hexagonal Sc<sub>2</sub>CuAg<sub>3</sub>Al<sub>6</sub> (space group P-6m2)
functional: r2SCAN
formation enthalpy: -0.26 eV/atom

orthorhombic Al<sub>2</sub>ZrO<sub>5</sub> (space group Cmcm)
functional: MACE-MPA-0 (machine-learned potential)
formation enthalpy: -3.24 eV/atom

Ca2MoWO8 (space group P2/c)
functional: PBEsol
formation enthalpy: -2.66 eV/atom

orthorhombic Pd<sub>8</sub>AuIn<sub>2</sub> (space group Immm)
functional: PET-OMat-S (machine-learned potential)
formation enthalpy: -0.28 eV/atom

monoclinic CdCa<sub>4</sub>O<sub>5</sub> (space group C2/m)
functional: PBEsol
formation enthalpy: -2.69 eV/atom

tetragonal TiVSn (space group I4/mmm)
functional: r2SCAN
formation enthalpy: -0.21 eV/atom

hexagonal TbPtP (space group P-6m2)
functional: PBEsol
formation enthalpy: -1.39 eV/atom

orthorhombic CsZnAgS<sub>2</sub> (space group Cmme)
functional: r2SCAN-L
formation enthalpy: -0.91 eV/atom

Zr2Ag3 (space group P4/nmm)
functional: PBEsol
formation enthalpy: -0.12 eV/atom

trigonal La<sub>2</sub>Fe<sub>3</sub> (space group P-3m1)
functional: PET-OMat-S (machine-learned potential)
remark: doubtful: it relaxed to a cell whose proportions differ from the given one's by over 8%
formation enthalpy: 0.06 eV/atom

Fe2Pd8Al (space group C2/m)
functional: r2SCAN
formation enthalpy: -0.32 eV/atom

triclinic ZnCdSnGeAs<sub>4</sub> (space group P1)
functional: MACE-MPA-0 (machine-learned potential)
formation enthalpy: -0.14 eV/atom

tetragonal CdHgZn<sub>2</sub>S<sub>4</sub> (space group I-4)
functional: vdW-DF-cx
formation enthalpy: -0.67 eV/atom

orthorhombic Ti<sub>3</sub>V<sub>2</sub>Al (space group Cmmm)
functional: PET-MAD-S 1.6 (machine-learned potential)
remark: doubtful: it relaxed to a cell whose proportions differ from the given one's by over 8%
formation enthalpy: -0.09 eV/atom

cubic CeHg (space group Pm-3m)
functional: PBEsol
formation enthalpy: -0.27 eV/atom

orthorhombic Ca<sub>4</sub>MgCo<sub>3</sub>S<sub>8</sub> (space group Fmm2)
functional: r2SCAN
formation enthalpy: -1.41 eV/atom

monoclinic Sc<sub>8</sub>Ir<sub>2</sub>CuAu<sub>3</sub>In<sub>2</sub> (space group Pm)
functional: HSE06
formation enthalpy: -0.79 eV/atom

cubic SrReF<sub>6</sub> (space group Fm-3m)
functional: HSE06
formation enthalpy: -3.00 eV/atom

rhombohedral Ba<sub>3</sub>W<sub>2</sub>O<sub>9</sub> (space group R-3c)
functional: AM05
remark: doubtful: it includes the strain energy of another functional's geometry
formation enthalpy: -2.86 eV/atom

monoclinic YInGa<sub>4</sub>N<sub>6</sub> (space group Cm)
functional: r2SCAN
remark: doubtful: it includes the strain energy of another functional's geometry
formation enthalpy: -0.68 eV/atom

tetragonal Ti<sub>3</sub>FeCoIr (space group I4/mmm)
functional: PET-OMat-S (machine-learned potential)
formation enthalpy: -0.58 eV/atom

MoWSi6C8 (space group Amm2)
functional: r2SCAN
remark: doubtful: the cells may be in different spin or electronic states, so their differences needn't come from the stated change
formation enthalpy: 0.16 eV/atom

monoclinic BaH<sub>2</sub>O<sub>7</sub>Cl<sub>2</sub> (space group C2/c)
functional: MACE-MPA-0 (machine-learned potential)
formation enthalpy: -1.04 eV/atom
experimental value: formation enthalpy = -1069 kJ/mol, or -0.92329 eV/atom (298 K)

monoclinic LaBiO<sub>4</sub> (space group P2<sub>1</sub>/c)
functional: r2SCAN
formation enthalpy: -2.17 eV/atom